| compound | space group | system | theory | remark | surface energy [J/m²] |
|---|---|---|---|---|---|
| CsLiZn2Te3 | P42/mmc | (212) surface | r²SCAN+rVV10 | perhaps lowered by a distortion | 0.29 |
| Cr9C7N2 | Amm2 | (091) surface, no spin | r2SCAN | - | 3.65 |
| L12 Ni3Cu(110) slab | - | - | r2SCAN | - | 2.33 |
| Al3BS6(001) slab | P21, monoclinic | - | r2SCAN | - | 0.03 |
| aluminium phosphate(001) slab | P21, monoclinic | - | r²SCAN+rVV10 | - | 1.41 |
| Hf8O15(013) slab | Imm2, orthorhombic | - | r2SCAN | - | 1.34 |
| TaWSi4(001) slab | P4/nmm, tetragonal | - | r2SCAN | - | 2.28 |
| NaCa2Y2AsS4 | C2/m | (001) surface | r²SCAN+rVV10 | - | 0.81 |
| Sc2AsTe(10-14) slab | R-3m, rhombohedral | - | r2SCAN | - | 0.81 |
| ordered Na2Ga0.5Al0.5TaO5(011) slab | Pmc21, orthorhombic | - | r2SCAN | - | 1.12 |
| BaSr2(AsO4)2 | R-3m | (0001) surface | r2SCAN | - | 0.68 |
| BaMnFeF7(100) slab | P21/c, monoclinic | - | r²SCAN+U | - | 0.53 |
| Nb3VO8 | P-4m2 | (100) surface | r2SCAN | - | 1.03 |
| CaY3O2N2 | R-3m | (01-15) surface | r2SCAN | - | 1.27 |
| Pb3Bi2Te6(110) slab | C2/m, monoclinic | - | r2SCAN | - | 0.18 |
| MgBeMn2Ga4Mo3O16(10-12) slab | P3m1, trigonal | - | r2SCAN | may be polar | 1.38 |